First-principles data

Calculations on the gas-phase dissociation Mo(NtBu)Br2⁺ → Mo(NtBu)Br + Br⁺ with ωB97M-V//ωB97X-D3(BJ) (remark: not checked against measurements) yield a dissociation energy D_0 of 7.38 eV.
Calculations on the gas-phase dissociation TiCp(OMe)3⁺ → TiCp(OMe)2 + OCH3⁺ (rearranged) with ωB97M-V//ωB97X-D3(BJ) (remark: not checked against measurements) yield a dissociation energy D_0 of 2.57 eV.
With ωB97M-V//ωB97X-D3(BJ), we obtain for loss of neutral NH$_{2}$ from TiCl(NH$_{2}$)$_{3}$⁻ to form TiCl(NH$_{2}$)$_{2}$⁻ in the gas phase (remark: not checked against measurements; unsure, as CCSD(T) disagrees; a ground state's spin is unsure) a dissociation energy D_0 of 3.82 eV.
With ωB97M-V//ωB97X-D3(BJ), we obtain for the gas-phase dissociation ZnEt(NH2)⁺ → Zn(NH2)⁺ + C2H5 (remark: not checked against measurements) a dissociation energy D_0 of 2.35 eV.
With ωB97M-V//ωB97X-D3(BJ), we obtain for the gas-phase dissociation AlMe2(nBu)⁺ → AlMe(nBu)⁺ + CH3 (remark: not checked against measurements) a dissociation energy D_0 of 1.01 eV.
With ωB97M-V//ωB97X-D3(BJ), we obtain for the gas-phase dissociation Sn(nBu)Cl3⁻ → Sn(nBu)Cl2 + Cl⁻ (remark: not checked against measurements) a dissociation energy D_0 of 1.93 eV.
Calculations on the gas-phase dissociation Ir(acac)3⁺ → Ir(acac)2 + acac⁺ (rearranged) (acac: acetylacetonato) with ωB97M-V//ωB97X-D3(BJ) (remark: not checked against measurements) yield a dissociation energy D_0 of 4.83 eV.
Calculations on the gas-phase dissociation Ru(CO)4(thf)⁺ → Ru(CO)4⁺ + THF (thf: tetrahydrofuran) with ωB97M-V//ωB97X-D3(BJ) (remark: not checked against measurements) yield a dissociation energy D_0 of 1.32 eV.